Relaxed structures from a DFT study of the aqueous cleavage of the B-O bond of BF2-OSi(OH)3 (a cluster model of borosilicate glass) by two HF; 3 further explicit waters, its parts already together

They can include metastable forms and fragments. Learned potentials proposed many of the starting structures.

The reactants' complex (1 B, 4 F, 11 H, 7 O and 1 Si atoms, singlet), relaxed in B3LYP-D4 in a continuum of water:
24
pbc="F F F"
O -3.373 0.918 0.105
Si -1.846 0.38 -0.031
O -1.135 0.034 1.401
O -1.072 1.517 -0.882
O -1.835 -1.089 -0.781
B -1.425 -1.696 -1.901
F -1.522 -3.024 -2.02
F -1.014 -1.029 -2.986
F 0.371 1.897 2.521
F 1.045 -1.885 -1.13
O 0.668 -2.01 1.234
O 2.336 1.473 1.218
O 1.508 0.806 -1.259
H -4.014 0.423 0.636
H 0.014 -1.286 1.411
H -0.116 1.351 -1.09
H -0.675 0.759 1.89
H 1.465 -0.172 -1.346
H 1.467 -1.774 1.733
H 0.916 -1.961 -0.1
H 1.232 1.742 1.958
H 2.917 2.248 1.165
H 2.082 1.25 0.281
H 2.006 1.126 -2.027

The products' complex (1 B, 4 F, 11 H, 7 O and 1 Si atoms, singlet), relaxed in B3LYP-D4 in a continuum of water:
24
pbc="F F F"
O 2.616 -0.061 -0.558
Si 1.959 -1.514 -0.222
O 3.164 -2.559 -0.551
O 1.464 -1.717 1.31
O 0.612 -1.773 -1.16
B 0.038 2.726 0.291
F 0.08 2.189 1.602
F -1.309 2.987 -0.057
F 0.785 3.9 0.24
F 0.561 1.775 -0.617
O -2.683 0.956 -1.405
O -1.773 -1.114 -0.253
O -0.815 -0.366 2.028
H 2.008 0.704 -0.562
H 3.044 -3.497 -0.344
H 0.655 -1.255 1.64
H -0.904 -1.391 -0.682
H 0.69 -1.674 -2.122
H -2.134 -0.28 -0.757
H -2.475 0.983 -2.353
H -1.513 -0.813 0.684
H -2.214 1.721 -1.013
H -0.58 0.585 1.991
H -1.277 -0.51 2.869

An intermediate (1 B, 4 F, 11 H, 7 O and 1 Si atoms, singlet), relaxed in B3LYP-D4 in a continuum of water:
24
pbc="F F F"
O -0.991 -1.658 -0.851
Si -1.388 -0.065 -1.055
O -2.965 0.1 -1.437
O -0.544 0.614 -2.292
O -0.898 0.603 0.304
B -0.733 1.816 1.04
F -1.876 2.635 1.003
F 0.379 2.578 0.55
F 2.909 -0.607 -0.514
F -0.449 1.494 2.405
O 1.155 -2.072 0.611
O 1.91 1.356 -1.37
O 0.632 -1.01 2.846
H -1.202 -2.308 -1.54
H -3.64 -0.317 -0.881
H -0.731 0.37 -3.212
H 0.216 -0.133 2.705
H 1.104 1.09 -1.879
H 1.874 -1.509 0.176
H 0.332 -1.989 0.035
H 2.447 0.303 -0.905
H 1.547 1.879 -0.623
H -0.018 -1.529 3.347
H 0.93 -1.642 1.536

An intermediate (1 B, 4 F, 11 H, 7 O and 1 Si atoms, singlet), relaxed in B3LYP-D4 in a continuum of water:
24
pbc="F F F"
O 1.638 -1.348 -0.754
Si 0.302 -1.749 0.054
O 0.632 -3.073 0.925
O -1.033 -1.956 -0.831
O -0.077 -0.461 1.113
B 0.795 0.15 2.214
F 1.12 1.459 1.824
F 0.052 0.165 3.386
F 1.933 -0.635 2.324
F -1.238 -0.432 -2.986
O -2.057 1.011 0.559
O 1.824 1.338 -0.935
O -0.74 1.587 -1.836
H 1.819 -0.384 -0.903
H -0.086 -3.589 1.321
H -1.157 -1.444 -1.668
H -2.207 1.702 1.226
H -1.007 0.487 -2.503
H 0.212 1.56 -1.558
H -2.907 0.55 0.456
H 1.8 1.618 0
H 2.562 1.817 -1.344
H -0.925 0.108 0.912
H -1.253 1.519 -0.998

An intermediate (1 B, 4 F, 11 H, 7 O and 1 Si atoms, singlet), relaxed in B3LYP-D4 in a continuum of water:
24
pbc="F F F"
O -2.89 -1.247 -1.398
Si -1.463 -0.621 -0.921
O -0.293 -0.894 -2.057
O -1.723 0.993 -0.706
O -0.841 -1.205 0.427
B -0.785 -0.916 1.834
F -1.897 -0.157 2.272
F -0.731 -2.112 2.582
F 2.031 2.163 -0.946
F 2.447 -1.03 1.069
O 0.246 2.148 0.659
O 2.184 -0.187 -1.394
O 0.465 -0.119 2.088
H -2.945 -2.178 -1.664
H -0.498 -0.754 -2.995
H -2.19 1.51 -1.381
H 2.133 0.879 -1.23
H 1.603 -0.653 1.533
H 1.061 2.185 -0.044
H -0.558 1.852 0.138
H 1.277 -0.489 -1.7
H 2.334 -0.594 -0.495
H 0.422 1.392 1.294
H 0.61 0.037 3.036

An intermediate (1 B, 4 F, 11 H, 7 O and 1 Si atoms, singlet), relaxed in B3LYP-D4 in a continuum of water:
24
pbc="F F F"
O 0.84 -0.755 1.669
Si -0.01 0.658 1.547
O -1.475 0.187 0.975
O -0.106 1.234 3.07
O 0.658 1.736 0.566
B 1.388 1.844 -0.66
F 2.59 1.102 -0.626
F 1.682 3.193 -0.942
F 0.845 -1.068 -2.337
F -1.883 1.436 -1.423
O -2.02 -2.402 0.165
O 0.456 -2.536 -0.198
O 0.548 1.307 -1.808
H 1.685 -0.763 2.144
H -1.795 0.643 0.168
H -0.43 2.134 3.222
H 0.73 -0.092 -2.106
H -2.353 -2.996 0.857
H -1.99 -1.503 0.57
H -0.59 -2.593 -0.092
H 0.731 -1.908 0.546
H 0.632 -2.041 -1.046
H -0.906 1.422 -1.623
H 0.771 1.763 -2.638
